Computed values

| Compound | Space group | Case | Method | Remark | Result |
|---|---|---|---|---|---|
| SnCoGe(110) surface | F-43m | d_slab = 18.7 Å | DFT (PBEsol) | doubtful: the k-mesh, or the interpolation on it, may be too coarse | density of states within about 0.2 eV of the Fermi energy 0.604 states/eV per atom |
| CoCu3 | P-6m2 | (11-20) surface, 7.5 Å film | DFT (r2SCAN) | - | density of states within about 0.2 eV of the Fermi energy 0.484 states/eV per atom; highest spin magnetic moment among all atomic sites 2.065 μB |
| AuSn2Sb(11-20) surface | R-3m | d_slab = 4.2 Å | TM | - | density of states within about 0.2 eV of the Fermi energy 0.498 states/eV per atom |
| CrCo3 | I4/mmm | - | DFT (r2SCAN) | - | density of states within about 0.2 eV of the Fermi energy 0.974 states/eV per atom; average Fermi velocity 2.998 10⁵ m/s; degree of spin polarisation around E_F -16.41 %; highest spin magnetic moment among all atomic sites 1.623 μB |
| CaCo2BP | I4mm | - | v2-sregTM | - | density of states within about 0.2 eV of the Fermi energy 0.349 states/eV per atom |
| Y2HfGa2 | - | (100) thin film, about 14 Å thick, orientation given in the ordered crystal's axes, with lead in place of the outermost gallium | DFT (PBEsol) | - | density of states within about 0.2 eV of the Fermi energy 1.092 states/eV per atom |
| HfRhAs | Pnma | (001) surface, 11.3 Å film | DFT (r2SCAN) | - | density of states within about 0.2 eV of the Fermi energy 0.353 states/eV per atom |
| HfPt7(100) surface | I4/mmm | d_slab = 7.9 Å | r2SCAN+SOC | - | density of states within about 0.2 eV of the Fermi energy 0.914 states/eV per atom |
| Ca2Ir2Ni | Immm | (100) surface, 8.7 Å film | DFT-LDA | doubtful | density of states within about 0.2 eV of the Fermi energy 0.834 states/eV per atom |
| VMo | Fd-3m | (110) surface, 4.3 Å film | v2-sregTM | - | density of states within about 0.2 eV of the Fermi energy 1.558 states/eV per atom |
| NiZnAs(001) surface | P4/nmm | d_slab = 5.5 Å | DFT-LDA | - | density of states within about 0.2 eV of the Fermi energy 0.756 states/eV per atom |
| Ag3Al4 | R-3m | - | DFT (r2SCAN) | - | density of states within about 0.2 eV of the Fermi energy 0.318 states/eV per atom |
| ZrTa5Nb4 | P4/mmm | - | hybrid DFT (HSE06) | - | density of states within about 0.2 eV of the Fermi energy 1.120 states/eV per atom |
| Ta4WMo5(110) surface | P4/mmm | d_slab = 9.0 Å | DFT (r2SCAN) | doubtful | density of states within about 0.2 eV of the Fermi energy 0.672 states/eV per atom |
| Zr2Pt2Ga | C2/c | - | DFT (r2SCAN) | - | density of states within about 0.2 eV of the Fermi energy 0.739 states/eV per atom |
| MnV2S6 | C2/m | ultrathin sheet, 2-layer | r2SCAN+D3(BJ) | - | density of states within about 0.2 eV of the Fermi energy 0.472 states/eV per atom; degree of spin polarisation around E_F 46.45 %; highest spin magnetic moment among all atomic sites 3.126 μB |
| Mg4HfAg5 | P4/mmm | (101) surface, 12.5 Å film | hybrid DFT (HSE06) | - | density of states within about 0.2 eV of the Fermi energy 0.405 states/eV per atom |
| ZrAuCu(11-20) surface | P-6m2 | d_slab = 8.9 Å | r2SCAN+SOC | - | density of states within about 0.2 eV of the Fermi energy 0.904 states/eV per atom |
| Sc2TiZn3(101) surface | P4/mmm | d_slab = 12.3 Å | DFT (r2SCAN) | - | density of states within about 0.2 eV of the Fermi energy 1.038 states/eV per atom |
| TmPd2Sn(110) surface | Fm-3m | d_slab = 4.7 Å | DFT (r2SCAN) | doubtful: the cell isn't fully relaxed | density of states within about 0.2 eV of the Fermi energy 1.200 states/eV per atom; degree of spin polarisation around E_F -49.94 %; highest spin magnetic moment among all atomic sites 1.436 μB |
| Pd7Au3(100) surface | C2/m | d_slab = 14.0 Å | DFT (r2SCAN) | - | density of states within about 0.2 eV of the Fermi energy 1.218 states/eV per atom |
| Co3Al4 | R-3m | - | WC | - | density of states within about 0.2 eV of the Fermi energy 0.705 states/eV per atom |
| LaRhP(11-20) surface | P63/mmc | d_slab = 8.2 Å | MS1 | - | density of states within about 0.2 eV of the Fermi energy 0.843 states/eV per atom |
| WB2(10-11) surface | R-3m | d_slab = 12.3 Å | rev-vdW-DF2 | - | density of states within about 0.2 eV of the Fermi energy 0.305 states/eV per atom |